Simulation summary

Br6 Cr1 Sc1 [P3̄1c] by r²SCAN+U+rVV10 => effective mass of electrons 20.00 mₑ
barium yttrium niobate [C2/m] by r2SCAN => number of electrons in occupied 2p states per O atom 5.1, O 2p-band center vs. VBM (occupied states) -1.59 eV
Al1 Ba2 Bi1 S5 [Cmc2₁] by HSE06 => theoretical band gap 2.77 eV
Pd5Cu2Ag2 [P-1] by r2SCAN => R at λ = 450 nm 55 %, R at λ = 550 nm 60 %, R at λ = 633 nm 63 %, R at λ = 650 nm 64 %
K4 Li1 Np3 O12 [Im3̄m] by r2SCAN => B/G 1.81, longitudinal wave velocity 4.91 km/s, v_t 2.77 km/s, average elastic wave velocity v_m 3.08 km/s, Θ_D 369 K, κ_min 0.94 W m⁻¹ K⁻¹
Co2 Mg1 Sc2 [Immm] by r2SCAN => average QTAIM charge of Sc 1.41 e, average QTAIM charge of Mg 1.40 e, average QTAIM charge of Co -2.11 e
Cs2 Mn1 S2 [Ibam] by r²SCAN+rVV10 => B/G 3.99, longitudinal wave velocity 2.91 km/s, v_t 1.26 km/s, average elastic wave velocity v_m 1.43 km/s, Θ_D 134 K, κ_min 0.30 W m⁻¹ K⁻¹
C₇H₅N₄Tl [C2/c] by r²SCAN+rVV10 => hole DOS mass m_dh 4.2 mₑ, 300 K effective density of valence-band states N_V 2.2e+20 per cm³, energy separation ΔE to the next valence band 0.00 eV
phenanthrene (C₁₄H₁₀) by r²SCAN+rVV10 => linear pressure coefficient of E_g -139 meV/GPa, theoretical ∂E_g/∂(ln V) 1.50 eV, theoretical slope of the minimum direct gap vs. ln(V/V_0) 1.50 eV, bulk modulus under hydrostatic loading 10.8 GPa
F6 Ga1 K1 Zn1 [Imma] by r²SCAN shifted to the HSE06 gap => refractive index n (λ → ∞) 1.40, high-frequency dielectric constant 1.97, refractive index at 589 nm 1.41, optical birefringence (λ → ∞) 0.003, birefringence value (Δn) at λ = 589 nm 0.003, constringence 97
Ga1 Hf1 Ir1 Sc1 [P4mm] by r2SCAN => distance between the nearest hafnium and iridium atoms 2.78 Å, distance between the nearest scandium and iridium atoms 2.86 Å, distance between the nearest scandium and gallium atoms 2.88 Å
Co1 Ga3 Ru2 Sc3 [P6̄2m] by r2SCAN => formation energy from the elements -0.54 eV per atom
Ca3 Na2 O6 Pb1 [C2/m] by r²SCAN shifted to the HSE06 gap => refractive index n (λ → ∞) 1.95, high-frequency dielectric constant 3.80, refractive index at 589 nm 2.02, optical birefringence (λ → ∞) 0.037, birefringence value (Δn) at λ = 589 nm 0.049, constringence 15
Cu5AuGa2 [I4/mmm] by r2SCAN => real permittivity ε′ at 633 nm -12, absorptive part ε_2 of the complex permittivity for 633 nm light 14
Ni3 Sc2 Si4 [Cmce] by r2SCAN => imaginary dielectric function ε_2 (interband only) at 3 eV 14, imaginary dielectric function ε_2 (interband only) at 5 eV 11
Rh1 Se6 Ta2 [C2/m] by r²SCAN+rVV10 => R at λ = 450 nm 36 %, R at λ = 550 nm 35 %, R at λ = 633 nm 35 %, R at λ = 650 nm 36 %